Simulation summary

Formula & Symmetry & Method & Enthalpy of formation [eV atom⁻¹] \\
\hline
Ba5Ga5Cd & P-6m2 & N12 & -0.37 \\